optB88-vdW//rev-vdW-DF2 run on the reaction CH3CH(CH3)OH* → CH3CH(CH3)O* + H* on Ru(0001) precovered with 1.9 (MeCp) per nm², 1.59 nm² cell (remark: the same calculation in rev-vdW-DF2 missed its lab check on clean surfaces' barriers; the clean surface's cell may differ in width) finished: coverage-induced shift of the transition-state energy from its clean-surface value, both relative to the gas phase = -0.06 eV
RPBE//rev-vdW-DF2 run on the reaction N2H4* → 2 NH2* on Ir(111) precovered with 1.9 (EtCp) per nm², 1.61 nm² cell (remark: the clean surface's cell may differ in width) finished: coverage-induced shift of the transition-state energy from its clean-surface value, both relative to the gas phase = 0.52 eV
optB88-vdW//rev-vdW-DF2 run on the reaction Ni(dmap)2* → Ni(CH3N(CH3)CH2C(CH3)O)(dmap)* + H* on Al/Ni-terminated NiAl(110) precovered with 7.3 CH3 per nm², 1.64 nm² cell, dmap: 1-dimethylamino-2-propoxide (remark: the same calculation in rev-vdW-DF2 missed its lab check on clean surfaces' barriers; it binds differently on the clean surface) finished: coverage-induced shift of the transition-state energy from its clean-surface value, both relative to the gas phase = 1.39 eV
optB88-vdW//rev-vdW-DF2 run on reaction SiH3N(CH3)2* → N(CH3)2* + SiH3* on Si-terminated tetragonal MoSi2(112) precovered with 4.0 N(CH3)2 per nm², simulation cell of 1.24 nm² in the surface plane (remark: the same calculation in rev-vdW-DF2 missed its lab check on clean surfaces' barriers; the surface itself rearranges; DFT didn't follow the whole path; it binds differently on the clean surface) finished: coverage-induced shift of the transition-state energy from its clean-surface value, both relative to the gas phase = 2.17 eV
RPBE//rev-vdW-DF2 run on Langmuir–Hinshelwood step SiH4* + I* → SiH3* + HI* on I-precovered (5.2 I per nm²), Si-terminated NbSi2(10-12), simulation cell of 1.53 nm² in the surface plane (remark: the barrier may be too high, as the path starts above the reactants' lowest state; the layer rearranges into a higher form than its reference, and a lower one may exist) finished: coverage-induced shift of the transition-state energy from its clean-surface value, both relative to the gas phase = 1.69 eV
optB88-vdW//rev-vdW-DF2 run on the reaction Al(CH3)3* → Al(CH3)2* + CH3* on Al/Sc-terminated Al3Sc(111) precovered with 5.2 I per nm², 1.16 nm² cell (remark: the same calculation in rev-vdW-DF2 missed its lab check on clean surfaces' barriers; the layer rearranges into a higher form than its reference, and a lower one may exist; it binds differently on the clean surface) finished: coverage-induced shift of the transition-state energy from its clean-surface value, both relative to the gas phase = 0.75 eV
RPBE//rev-vdW-DF2 run on step 1,3-cyclohexadiene* → cyclo[CH2CHCHCHCHCH]* + H* on Rh(111) bearing a precoverage of 3.0 PF3 per nm², 1.01 nm² cell, chd: 1,3-cyclohexadiene (remark: the saddle is mainly another motion than the bond's breaking; the clean surface's value is doubtful) finished: coverage-induced shift of the transition-state energy from its clean-surface value, both relative to the gas phase = 0.73 eV
rev-vdW-DF2 run on the reaction Mo((CH3)3CN)2(N(CH3)2)2* → Mo((CH3)3CN)2(N(CH3)2)* + N(CH3)2* on Mo(110) precovered with 9.1 CO per nm², 1.75 nm² cell (remark: this method missed its lab check on clean surfaces' barriers; it binds differently on the clean surface) finished: coverage-induced shift of the transition-state energy from its clean-surface value, both relative to the gas phase = 2.75 eV
rev-vdW-DF2 run on reaction Si2Cl6* → SiCl2SiCl3* + Cl* on Si-terminated C54-TiSi2(111) precovered with 8.8 Cl per nm², simulation cell of 1.36 nm² in the surface plane (remark: this method missed its lab check on clean surfaces' barriers; the layer has a lower arrangement that the search missed; the surface itself rearranges; counts from the reactant's rearranged layer; the search may have missed a lower arrangement of the layer; may include a further rebuilding of the surface; it binds differently on the clean surface) finished: coverage-induced shift of the transition-state energy from its clean-surface value, both relative to the gas phase = 1.48 eV
optB88-vdW//rev-vdW-DF2 run on reaction Si3H8* → SiH3SiH2* + SiH3* on Si-terminated CoSi2(111) precovered with 3.4 (EtCp) per nm², simulation cell of 1.49 nm² in the surface plane (remark: the same calculation in rev-vdW-DF2 missed its lab check on clean surfaces' barriers; the layer has a lower arrangement that the search missed; only an estimate, as no saddle converged; the clean surface's cell may differ in width; it binds differently on the clean surface) finished: coverage-induced shift of the transition-state energy from its clean-surface value, both relative to the gas phase = 2.18 eV
r²SCAN+rVV10//rev-vdW-DF2 run on decomposition of TaCl* to Ta* and Cl* on the (10-12) surface of TaSi2, Si-terminated and precovered with 15.7 Si per nm², simulation cell of 1.53 nm² in the surface plane (remark: the same calculation in rev-vdW-DF2 missed its lab check on clean surfaces' barriers; the layer has a lower arrangement that the search missed; the surface itself rearranges; the layer rearranges into a higher form than its reference, and a lower one may exist; the layer is metastable; only an estimate, as no saddle converged) finished: coverage-induced shift of the transition-state energy from its clean-surface value, both relative to the gas phase = -1.31 eV
rev-vdW-DF2 run on reaction C6H6* → cyclo[CCHCHCHCHCH]* + H* on Ru/Si-terminated CsCl-type RuSi(110) precovered with 14.4 Si per nm², simulation cell of 0.97 nm² in the surface plane (remark: this method missed its lab check on clean surfaces' barriers; it binds differently on the clean surface) finished: coverage-induced shift of the transition-state energy from its clean-surface value, both relative to the gas phase = 0.46 eV
optB88-vdW//rev-vdW-DF2 run on the reaction Rh(CH2CHCH2)(CO)2* → Rh(CH2CHCH2)(CO)* + CO* on Si-terminated MnP-type RhSi(011) (axes b < a < c) precovered with 7.6 I per nm², 1.58 nm² cell (remark: the same calculation in rev-vdW-DF2 missed its lab check on clean surfaces' barriers; it binds differently on the clean surface; the clean surface's value is doubtful) finished: coverage-induced shift of the transition-state energy from its clean-surface value, both relative to the gas phase = 2.64 eV
r²SCAN+rVV10//rev-vdW-DF2 run on adsorbed RuH2(PF3)4 splitting into adsorbed RuH2(PF3)3 and adsorbed PF3 on the Al-terminated (100) facet of RuAl, precovered with 1.9 CH3CH(CH2)CH3 nm⁻², simulation cell of 1.61 nm² in the surface plane (remark: the same calculation in rev-vdW-DF2 missed its lab check on clean surfaces' barriers; the clean surface's value is doubtful; further bonds break past the saddle) finished: coverage-induced shift of the transition-state energy from its clean-surface value, both relative to the gas phase = 0.18 eV
optB88-vdW//rev-vdW-DF2 run on Ni(CH2CHCH2)2* → Ni(CH2CHCH2)(CH2CHCH)* + H* on δ-Ni2Si(100) (b < a < c), Ni-terminated, 13.4 Si nm⁻² precoverage, simulation cell of 1.05 nm² in the surface plane (remark: the same calculation in rev-vdW-DF2 missed its lab check on clean surfaces' barriers; the surface itself rearranges; it binds differently on the clean surface) finished: coverage-induced shift of the transition-state energy from its clean-surface value, both relative to the gas phase = 0.51 eV
rev-vdW-DF2 run on reaction AlCl* → Al* + Cl* on Al/Rh-terminated RhAl(110) precovered with 5.9 Cl per nm², simulation cell of 1.01 nm² in the surface plane (remark: this method missed its lab check on clean surfaces' barriers; only an estimate, as no saddle converged) finished: coverage-induced shift of the transition-state energy from its clean-surface value, both relative to the gas phase = 1.05 eV
rev-vdW-DF2 run on surface Ni(CO)4 splitting into Ni(CO)3 and CO, all adsorbed, on Ni/Si-terminated NiSi(111) precovered with 6.9 CO per nm², simulation cell of 1.16 nm² in the surface plane (remark: this method missed its lab check on clean surfaces' barriers; the surface itself rearranges; the layer rearranges into a higher form than its reference, and a lower one may exist; it binds differently on the clean surface; the clean surface's value is doubtful) finished: coverage-induced shift of the transition-state energy from its clean-surface value, both relative to the gas phase = 0.84 eV
RPBE//rev-vdW-DF2 run on splitting of adsorbed SiH3N(CH3)2 into adsorbed SiH2N(CH3)2 and one hydrogen adatom on Si-terminated Mo3Si(110) with silicon predeposited at an areal density of 8.9 atoms/nm², simulation cell of 1.35 nm² in the surface plane (remark: it binds differently on the clean surface) finished: coverage-induced shift of the transition-state energy from its clean-surface value, both relative to the gas phase = 1.53 eV
optB88-vdW//rev-vdW-DF2 run on reaction Ni(CH2CHCH2)(Cp)* → Ni(CH2CHCH)(Cp)* + H* on Si-terminated NiSi2(111) precovered with 5.2 CH3 per nm², simulation cell of 1.15 nm² in the surface plane (remark: the same calculation in rev-vdW-DF2 missed its lab check on clean surfaces' barriers; it binds differently on the clean surface) finished: coverage-induced shift of the transition-state energy from its clean-surface value, both relative to the gas phase = 0.82 eV
optB88-vdW//rev-vdW-DF2 run on WF6(a) → WF5(a) + F(a) on Si-terminated t-WSi2(112) predosed to a coverage of 18.5 W atoms/nm², simulation cell of 1.24 nm² in the surface plane (remark: the same calculation in rev-vdW-DF2 missed its lab check on clean surfaces' barriers; the layer is metastable; only an estimate, as no saddle converged; it binds differently on the clean surface; the clean surface's value is doubtful) finished: coverage-induced shift of the transition-state energy from its clean-surface value, both relative to the gas phase = -3.63 eV
rev-vdW-DF2 run on SiH3Cl* → SiH2Cl* + H* on Si-terminated IrSi(011) (b < a < c) with 5.1 F nm⁻² preadsorbed, simulation cell of 1.57 nm² in the surface plane (remark: this method missed its lab check on clean surfaces' barriers; the clean surface's value is doubtful) finished: coverage-induced shift of the transition-state energy from its clean-surface value, both relative to the gas phase = -0.11 eV
optB88-vdW//rev-vdW-DF2 run on reaction Si3H8* → SiH3SiH2SiH2* + H* on Si-terminated PtSi(011) (axes b < a < c) precovered with 4.4 PF3 per nm², simulation cell of 1.58 nm² in the surface plane (remark: the same calculation in rev-vdW-DF2 missed its lab check on clean surfaces' barriers; the layer has a lower arrangement that the search missed; the search may have missed a lower arrangement of the layer; the clean surface was searched harder than the layer; the saddle is mainly another motion than the bond's breaking; it binds differently on the clean surface) finished: coverage-induced shift of the transition-state energy from its clean-surface value, both relative to the gas phase = 0.13 eV
rev-vdW-DF2 run on the reaction AlH3(N(CH3)3)* → AlH2(N(CH3)3)* + H* on Al/Ir-terminated IrAl(110) precovered with 15.6 Ir per nm², 1.02 nm² cell (remark: this method missed its lab check on clean surfaces' barriers; the clean surface's value is doubtful) finished: coverage-induced shift of the transition-state energy from its clean-surface value, both relative to the gas phase = -0.43 eV
RPBE//rev-vdW-DF2 run on the reaction AlH(CH3)2* → Al(CH3)2* + H* on Al-terminated θ-CuAl2(001) precovered with 2.2 hfac per nm², 1.83 nm² cell, hfac: hexafluoroacetylacetonate (remark: the layer has a lower arrangement that the search missed; counts from the reactant's rearranged layer; the search may have missed a lower arrangement of the layer; the clean surface's cell may differ in width) finished: coverage-induced shift of the transition-state energy from its clean-surface value, both relative to the gas phase = 0.83 eV